Task: estimate the vdW-DF-C09 result for an epsilon-SnAg3(100) slab (7.2 Å film).
Answer: work function 4.4 eV

Task: estimate the DFT-PBE result for a rutile tungsten(IV) oxide(100) slab (12.5 Å film).
Answer: work function 5.9 eV
Experimentally, WO2 (P21/c) has a work function of 4.95 eV.

Task: estimate the hybrid DFT (HSE06) result for a 2D slab of WSnS4 (remark: doubtful: this k-mesh is coarse for a metal).
Answer: work function 6.1 eV

Task: estimate the r²SCAN+rVV10 result for a delta′-niobium(III) nitride(10-10) slab (7.7 Å film).
Answer: work function 3.7 eV
As measured, NbN (phase not stated) has a work function of 3.92 eV.

Q: What does r²SCAN+rVV10 give for a 2D slab of trigonal titanium disulphide in P-3m1, no. 164 (2 layers)?
A: The work function is 5.9 eV.

Task: estimate the DFT-PBEsol result for a (100)-oriented film of iridium(IV) oxide (about 11 Å thick, with S for the outermost O).
Answer: work function 5.4 eV

Q: What does DFT-PBE give for a hexagonal tungsten monocarbide(11-20) slab in P-6m2, no. 187 (5.8 Å film)?
A: The work function is 4.6 eV.
As measured, WC (P-6m2) has a work function of 4.3 eV (approximate value).

Task: estimate the DFT-PBE result for a monoclinic Ga2TiHfAs2(100) slab in C2, no. 5 (8.9 Å film).
Answer: work function 4.2 eV

Task: estimate the r²SCAN+D3(BJ) result for a sheet of 2H-WSSe in P63mc (4 layers) (remark: doubtful).
Answer: work function 3.3 eV

Q: What does DFT-PBEsol give for a rhombohedral CoFeSi4(11-20) slab in R-3m, no. 166 (7.6 Å film) (remark: doubtful)?
A: The work function is 4.9 eV.

Q: What does DFT (r2SCAN) give for an orthorhombic NbTaN2(010) slab in Pmm2, no. 25 (4.4 Å film)?
A: The work function is 4.1 eV.

Task: estimate the DFT-PBE result for the (001) surface of rock-salt HfN in Fm-3m (4.5 Å film).
Answer: work function 2.6 eV
Experiment gives HfN (Fm-3m) a work function of 3.7 eV.

Task: estimate the DFT-PBEsol result for a hexagonal SnTi2(11-20) slab in P6_3/mmc, no. 194 (7.0 Å film).
Answer: work function 4.3 eV

Task: estimate the DFT (LDA) result for the neutral Cr vacancy (VCr) (6-fold site) in a sheet of AlCr3O4Cl4 (24-atom cell) (remark: doubtful).
Answer: work function 6.2 eV

Task: estimate the DFT (LDA) result for an orthorhombic Hg2K(110) slab in Imma, no. 74 (4.3 Å film).
Answer: work function 3.0 eV

Task: estimate the DFT-PBE result for a sheet of ZrTaSe4.
Answer: work function 4.9 eV